formula; space group; system; theory; result
MnCrTe2; P42/mmc; -; r2SCAN+rVV10; "site magnetic moment (max.) 4.27 μB; saturation magnetisation μ_0M_s 0.00 T; energy of the lowest non-ferromagnetic order relative to the ferromagnetic state -21.7 meV per magnetic atom"
cubic LiZr3P4; Pm-3m; -; anisotropic Eliashberg theory in PBEsol; superconducting critical temperature Tc (anisotropic Migdal–Eliashberg) 1.1 K
monoclinic In4Sn; P21/m; -; r2SCAN+rVV10; calculated energy band gap 0.00 eV
tetragonal RhTaO4; P-421m; -; r2SCAN; electronic dielectric constant 7.59
cubic Be4TeO7; F-43m; temperature: 300; PET-MAD, anharmonic (SCPH), on a structure that the potential relaxed and DFT didn't; "static ω_min in the supercell (SCPH, ML potential, T = 300 K) 123 cm^-1; SCPH static frequency of the lowest cell-doubling phonon at 300 K with an MLIP 123 cm^-1; degree of anharmonicity σ at 300 K from SCPH with a machine-learning potential 0.21; MLIP-based SCPH lattice vibrational free energy at 300 K 92.0 meV atom⁻¹; SCPH stabilisation temperature with a machine-learned force field 0.0 K"
hexagonal NaZn4AsTe3; P63mc; -; r2SCAN; net magnetic moment μ 0.00 μ_B/atom
tetragonal Hg5As2I4; I-4; carriers: electrons; PBEsol, with the gap widened to HSE06's; "high-frequency dielectric constant with the band gap corrected to the HSE06 value 6.9; static permittivity εs (HSE06-corrected band gap) 20.5"
CsYHgTe3; Cmcm; -; r2SCAN+rVV10; calculated lowest direct bandgap 1.33 eV